- Cu2MnSiS4 (I-42m), (100) surface, 5.3 Å film: DFT-r2SCAN maximum atom-resolved spin moment 4.138 μ_B
- Bi2Sb4Se3Te6 (P1, #1), arsenic incorporated on the selenium sublattice (next to 1 Bi and 5 Sb), 1 out of 6: DFT (LDA) ΔE_sub 1.00 eV
- S3TaTeW, bismuth incorporated on the tellurium sublattice in a sheet, 1 out of 6: DFT-r2SCAN a-axis length 3.262 angstrom, cell length b 5.825 angstrom, separation of the outermost nuclei along the surface normal 3.849 angstrom, average nearest-neighbor distance at the 3-coordinate dopant site 3.007 angstrom, relative change in area per atom 0.050 %
- Co2NiB (C2), Pd substituting for Ni, 1 in 8: DFT-PBEsol a-axis length 11.91 angstrom, cell length b 4.126 angstrom, lattice parameter c 8.455 angstrom, average nearest-neighbor distance at the 13-coordinate dopant site 2.462 angstrom, atomic volume change ΔΩ/Ω_0 1.815 %
- SrPd2Sb (Pnma): DFT-HSE06 mean density of states in a window of roughly ±0.4 eV centred on E_F 0.237 states/eV per atom
- zircon-type LuO4V: DFT-r2SCAN absorption edge at α = 10 μm⁻¹ 3.995 eV, reflectance at 589 nm 15.17 %, refractive index at 589 nm 2.276, imaginary part of the refractive index at 589 nm 0.000, refractive index at 193 nm 2.278, imaginary part of the refractive index at 193 nm 1.088
- ordered Si0.5Ge0.125Sn0.375 (Pmm2, #25), cobalt incorporated on the silicon sublattice (site 3 of 3), 1 out of 16: DFT-r2SCAN a-axis length 4.129 angstrom, cell length b 8.220 angstrom, lattice parameter c 5.907 angstrom, average nearest-neighbor distance at the 4-coordinate dopant site 2.335 angstrom, atomic volume change ΔΩ/Ω_0 -1.701 %
- RbAg3S2 (C2/m): LDA (VWN) theoretical HOMO-LUMO energy gap ΔE_HL 0.124 eV
- Mo2Ti(10-11) slab (P-3m1, #164), d_slab = 8.9 Å: DFT-HSE06 mean density of states in a window of roughly ±0.2 eV centred on E_F 0.898 states/eV per atom
- CdF6NiRb2 (Fm-3m, #225): B1WC (remark: not the ground state) atomic volume 15.0 Å^3/atom
- CaSi3Zn4 (P4/mmm, #123): DFT (LDA) mean density of states in a window of roughly ±0.4 eV centred on E_F 0.209 states/eV per atom, modulus of rigidity (Hill average) 28.89 GPa, VRH Young's modulus 78.00 GPa, elastic tensor component C11 112.2 GPa, elastic tensor component C12 67.54 GPa, elastic tensor component C13 74.44 GPa
- AsP3 (Pm, #6), two-dimensional (2D) nanosheet, 3L: r2SCAN+D3(BJ) theoretical lowest direct bandgap 0.938 eV
- TiVMoCo (P4mm), (110) surface, 8.5 Å film: DFT-HSE06 (remark: doubtful: it includes the strain energy of another functional's geometry) specific surface energy 2.53 J/m^2
- CoGe2IrLa (I-4m2, #119), neutral lanthanum antisite on the iridium site, 25-atom cell, μ_i = μ_i(pure element): PET-OMat-S (machine-learned potential) E_f 3.08 eV
- AgAuCuSn(11-20) slab (P3m1, #156), d_slab = 4.2 Å: r2SCAN+D3(BJ) (remark: doubtful) work function φ 4.33 eV
- N4Zr3 (R-3m, #166): HLE16 theoretical lowest direct bandgap 1.298 eV [measured: N4Zr3 (cubic (c-N4Zr3), I-43d): band gap 1.6 eV]
- Co11Pb5 (Pm-3m, #221): DFT (LDA) atomic orbital magnetic moment (most magnetic element) 0.107 μ_B
- Cl2Lu2Sn (P-3m1, #164), two-dimensional (2D) nanosheet, thickness 1 layer: optB88-vdW cleavage energy 0.35 J/m^2
- triclinic La2O9W2, europium incorporated on the lanthanum sublattice (site 1 of 2), 1 out of 4: DFT-HSE06 (remark: doubtful) theoretical widest DOS gap near the Fermi level E_F 2.326 eV
- AgS6V3(11-20) slab (R-3, #148), d_slab = 10.9 Å: DFT-r2SCAN work function φ 5.69 eV
- Ga2LaPd2Sc (P-3m1, #164): HSE03+SOC mean density of states in a window of roughly ±0.2 eV centred on E_F 0.610 states/eV per atom
- ThCr2Si2-type GdIr2Si2(1 0 0) slab, d_slab = 4.0 Å: PBEsol+SOC (remark: not the ground state) specific surface energy 2.22 J/m^2
- HfMgN2(10-10) slab (R-3m, #166), d_slab = 3.7 Å: DFT-HSE06 E_vac − E_CBM 2.84 eV
- Ge4SeTe3 (Pm): GW (G0W0 from HSE06) (remark: doubtful) median energy of optical excitations 1.385 eV